First-principles data

crystal, space group, method, remark, formation energy from the elements [eV/atom], experimental value
rhombohedral Al7AsSb6, R3m, TPSS, doubtful: it includes the strain energy of another functional's geometry, -0.16, -
β-Ga2O3, C2/m, revPBE+D3, -, -1.82, formation enthalpy = -2.239 eV/atom (298 K)
monoclinic GeSnO4, P21/c, MS2, doubtful: it includes the strain energy of another functional's geometry, -1.84, -
tetragonal RbAlHf2S6, P4/mmm, DFT-PBE, -, -1.18, -
tetragonal HfSiS, P4/nmm, WC, doubtful: it includes the strain energy of another functional's geometry, -1.32, -
monoclinic Nb3AsP2, Cm, DFT-PBE, doubtful: it includes the strain energy of another functional's geometry, -0.88, -
cubic ReSTe, F-43m, RPBE, doubtful: it includes the strain energy of another functional's geometry, -0.32, -
orthorhombic Al2InGaTe3Se, Immm, DFT (LDA), doubtful: it includes the strain energy of another functional's geometry, -0.29, -
monoclinic PbCdTe2O6, Pm, DFT-PBE, doubtful: it includes the strain energy of another functional's geometry, -0.81, -
monoclinic Al7P3As4, C2, PET-OMat-S (machine-learned potential), -, -0.54, -
monoclinic InGaAlSb2As, Pm, DFT-PBEsol, -, -0.13, -
monoclinic In2Al3Ga5N10, Pm, revPBE, doubtful: it includes the strain energy of another functional's geometry, -0.05, -
orthorhombic CoPtRhCuAl8, Cmmm, AM05, doubtful: it includes the strain energy of another functional's geometry, -0.38, -
triclinic Cd8Zn3HgS2Se10, P1, DFT-PBE, -, -0.61, -
rhombohedral Mg6P3Br2Cl, R32, DFT-PBEsol, -, -0.83, -
cubic sodium sulfide, -, PBE+D3, doubtful: it includes the strain energy of another functional's geometry, -1.22, "formation enthalpy = -372 kJ/mol (cubic, 298 K)"
Cd5HgS3TeSe2, Pm, PBE+rVV10L, doubtful: it includes the strain energy of another functional's geometry, -0.49, -
trigonal Al2AsP, P3m1, DFT-PBEsol, -, -0.49, -
monoclinic AgCuGeSe3, Cm, MACE-MPA-0 (machine-learned potential), -, -0.23, -
orthorhombic Ba2SiGe3, Imm2, PET-MAD-S 1.6 (machine-learned potential), -, -0.54, -
rhombohedral antimony triiodide, -, DFT-r2SCAN, doubtful: it includes the strain energy of another functional's geometry, -0.57, "formation enthalpy = -100.4 kJ/mol (hexagonal, 298 K)"
monoclinic InGaAlAs3, Pm, PBE+D3, doubtful: it includes the strain energy of another functional's geometry, -0.34, -
hexagonal YAgPb, P-62m, DFT (LDA), doubtful: it includes the strain energy of another functional's geometry, -0.47, -
hexagonal ZrS2 (zirconium disulfide), P63mc, DFT (LDA), doubtful: it includes the strain energy of another functional's geometry, -1.68, "ZrS2 (hexagonal, P-3m1): formation enthalpy = -577.4 kJ/mol (298 K)"